compound & symmetry & theory & lowest optical phonon frequency at Γ (imaginary shown as negative) [cm⁻¹] \\
\hline
Ga$_2$AlAs$_3$ & No. 156 & LDA & 58.46 \\
TaTiN2 & Imm2 & MACE-MPA-0 (machine-learned potential) & 138.3 \\
Ru$_2$FeV & No. 225 & PBEsol & 202.3 \\
MgGeNP & No. 156 & r²SCAN & 144.4 \\
TaHf$_2$NbC$_4$ & No. 47 & PET-OMat-S (machine-learned potential) & -308.2 \\
Mg$_2$CdGe$_3$O$_6$ & No. 8 & MACE-MPA-0 (machine-learned potential) & 32.55 \\
niobium tetratelluride & No. 124 & PET-OMAD-S (machine-learned potential) & 67.10 \\
Pb$_2$HfSnO$_6$ & No. 123 & PBEsol & -113.0 \\
RuMg & No. 123 & WC & 203.4 \\
NbCoSi & No. 189 & PET-OMat-S (machine-learned potential) & 96.89 \\
In2GaAlSe6 & P-6m2 & PBE+D3(BJ)-ATM & -118.3 \\
Ga$_4$Te$_3$Se & No. 156 & PBE+D3(BJ) & 19.02 \\
Nb$_2$AsP & No. 187 & PBEsol & 210.0 \\
Au$_3$In & No. 225 & r²SCAN & 75.73 \\
GaAlSb2 & P3m1 & PET-OMat-S (machine-learned potential) & 45.39 \\
magnesium silicon nitride & No. 160 & PW91 & 188.0 \\